In2GaNAs2 (Imm2); DFT-PBEsol; calculated density: 5.999 g/cm³; mean distance to the closest neighbouring atom: 2.252 Å; unit cell dimension a: 3.845 Å; cell parameter along the b axis: 12.06 Å; c: 5.530 Å; avg. NN distance at the N site (4 neighbors): 2.152 Å
Li2 O6 Sb1 Ta1 (R3, no. 146), at 9 GPa; DFT-PBE; min. optical phonon freq. at Γ (imag. as negative): 184.2 cm-1; average high-frequency dielectric constant: 4.571; direction-averaged n(0): 2.138; optical anisotropy Δn (ne − no): 0.048
Ge2 Se2 Sn1 Te1 (P3m1, no. 156), +1.5% uniaxial strain along [11-20], other dimensions held; DFT-r2SCAN; computed band gap: 0.49 eV
InBP2 (P-4m2); revPBE (remark: without LO-TO splitting); highest-frequency Γ mode without LO–TO splitting: 627 cm-1